Simulation summary

[vdW-DF-cx] Ag3In3SnSb in Pmm2, +1.2% uniaxial strain along [010]: near-Fermi-level density of states (DOS, window half-width ≈ 0.2 eV) = 0.370 states/eV per atom
[GGA-PBE] magnesium sulfide (MgS) in P6₃mc, no. 186: calculated band gap = 3.4 eV
[r²SCAN] AgCu₂Ge in F4̄3m, no. 216, under 6 GPa: volume per atom = 14 Å^3/atom
[GGA-PBE] Sn₂GeC in P3m1, no. 156: average Fermi velocity = 4.024 10⁵ m/s
[GGA-PBE] In₃Sb₃P₄As₂ in Cm, no. 8: volume per atom = 28 Å^3/atom
[r2SCAN+D3(BJ)] Li2Nb4O11 in C2/m, at 12 GPa (remark: doubtful): hole effective mass m_h* harmonically averaged over directions = 3.544 m0
[LAK] ZrTi3Si8 in Amm2, +0.8% uniaxial strain along [010]: near-Fermi-level density of states (DOS, window half-width ≈ 0.4 eV) = 0.261 states/eV per atom
[PET-OMat-S+D3(BJ) (machine-learned potential)] ordered InTe₀.₅Se₀.₅ in R3m, no. 160: volume per atom = 32 Å^3/atom